Calculations on ZrTiV3Ir (space group R3m) with r²SCAN yield a near-Fermi-level density of states (DOS, window half-width ≈ 0.2 eV) of 0.495 states/eV per atom. Calculations on molybdenum mononitride (space group P6_3/mmc) (+2.4% uniaxial strain along [1-100], other dimensions held) with LDA yield a near-Fermi-level density of states (DOS, window half-width ≈ 0.2 eV) of 0.412 states/eV per atom. Calculations on PbCd4S5 (space group I4/mmm) with vdW-DF yield a near-Fermi-level density of states (DOS, window half-width ≈ 0.2 eV) of 0.062 states/eV per atom. With r²SCAN, we obtain for TaTiMoPd (space group P4mm) (+3% shear strain between [100] and [001]) a near-Fermi-level density of states (DOS, window half-width ≈ 0.2 eV) of 0.727 states/eV per atom, a ⟨vF⟩ of 3.593 10⁵ m/s, an energy relative to the unstrained structure of 2.418 meV per atom and a τ of 1.629 GPa. With HSE06, we obtain for OsPd8 (space group I4/mmm) a near-Fermi-level density of states (DOS, window half-width ≈ 0.2 eV) of 0.571 states/eV per atom, a degree of spin polarisation around EF of -56.02 % and a largest on-site spin moment of 2.616 μ_B. With r²SCAN, we obtain for CrRu4 (space group I4/m) a near-Fermi-level density of states (DOS, window half-width ≈ 0.2 eV) of 1.172 states/eV per atom. With PBEsol, we obtain for FeIr2Co (space group Pmmn) (+2% biaxial strain in the (001) plane) a near-Fermi-level density of states (DOS, window half-width ≈ 0.2 eV) of 1.249 states/eV per atom, a degree of spin polarisation around EF of 25.33 %, a largest on-site spin moment of 2.077 μ_B, an energy relative to the unstrained structure of 16.52 meV per atom and a mean biaxial stress (tension positive) of 10.56 GPa. With r²SCAN, we obtain for Sc2TiZnN (space group P4/mmm) (-4.5% uniaxial strain along [001]) a near-Fermi-level density of states (DOS, window half-width ≈ 0.2 eV) of 0.572 states/eV per atom, an energy relative to the unstrained structure of 30.09 meV per atom and a σ (uniaxial, tension positive) of -13.78 GPa. With vdW-DF-cx, we obtain for Sc4PbAsTe2 (space group P2/m) a near-Fermi-level density of states (DOS, window half-width ≈ 0.2 eV) of 0.411 states/eV per atom. With HSE06, we obtain for Ba2Mo2NO5 (space group P4/mmm) a near-Fermi-level density of states (DOS, window half-width ≈ 0.2 eV) of 0.198 states/eV per atom. Calculations on LiIrSn2O6 (space group R3) with vdW-DF3-opt1 yield a near-Fermi-level density of states (DOS, window half-width ≈ 0.2 eV) of 0.374 states/eV per atom. With LDA, we obtain for NiCu (space group P3m1) (at 4 GPa) a near-Fermi-level density of states (DOS, window half-width ≈ 0.2 eV) of 1.119 states/eV per atom, a ⟨vF⟩ of 2.510 10⁵ m/s, a degree of spin polarisation around EF of -54.60 % and a largest on-site spin moment of 0.382 μ_B. Calculations on AlNi (space group C2/m) (-1.5% biaxial strain in the (001) plane) with MS-B86bl yield a near-Fermi-level density of states (DOS, window half-width ≈ 0.2 eV) of 0.365 states/eV per atom. Calculations on TiMo2Al2 (space group P4/mbm) (-3.6% biaxial strain in the (110) plane) with MS-PBEl yield a near-Fermi-level density of states (DOS, window half-width ≈ 0.2 eV) of 0.351 states/eV per atom. Calculations on CeNiMg (space group P-62m) with HSE06 yield a near-Fermi-level density of states (DOS, window half-width ≈ 0.2 eV) of 0.759 states/eV per atom. With OFR2, we obtain for MoPd3Si5 (space group P3m1) (on the lattice of MoNi3Si5) a near-Fermi-level density of states (DOS, window half-width ≈ 0.2 eV) of 0.410 states/eV per atom. With LDA, we obtain for Nb4InGaC2 (space group P-6m2) a near-Fermi-level density of states (DOS, window half-width ≈ 0.2 eV) of 0.441 states/eV per atom. With r²SCAN, we obtain for gallium(II) sulfide (space group Fm-3m) a near-Fermi-level density of states (DOS, window half-width ≈ 0.2 eV) of 0.406 states/eV per atom and a ⟨vF⟩ of 8.693 10⁵ m/s. Calculations on VRhCoIr (space group Pmmm) with r²SCAN yield a near-Fermi-level density of states (DOS, window half-width ≈ 0.2 eV) of 0.524 states/eV per atom and a ⟨vF⟩ of 4.533 10⁵ m/s. Calculations on TaCr2BC (space group Pmc21) with PBEsol yield a near-Fermi-level density of states (DOS, window half-width ≈ 0.2 eV) of 0.804 states/eV per atom. With LDA (VWN), we obtain for NiAs-type niobium monosulfide a near-Fermi-level density of states (DOS, window half-width ≈ 0.2 eV) of 0.686 states/eV per atom and a ⟨vF⟩ of 5.065 10⁵ m/s. With HISS, we obtain for Au3Ag (space group Pmm2) (remark: doubtful) a near-Fermi-level density of states (DOS, window half-width ≈ 0.2 eV) of 0.201 states/eV per atom. Calculations on Sc3ZrPd2 (space group P4/mmm) with r²SCAN yield a near-Fermi-level density of states (DOS, window half-width ≈ 0.2 eV) of 0.878 states/eV per atom. Calculations on CoCuAuNi2 (space group P4mm) with TM yield a near-Fermi-level density of states (DOS, window half-width ≈ 0.2 eV) of 0.932 states/eV per atom, a degree of spin polarisation around EF of -56.63 % and a largest on-site spin moment of 1.809 μ_B.